Simulation summary

At the r2SCAN+rVV10 level, an inhibitor layer of butylsilane (bound by SiH3(nBu) + H* → SiC4H11* + H2) on a-HfO2 (6.7 OH/nm²) (1.19 nm² cell) (remark: this method missed its lab check on layers' densities and losses; one patch of a glass that a learned potential made; this layer may not form) shows a ΔE_rxn per added molecule, 0 → 0.8 nm⁻² of -1.60 eV.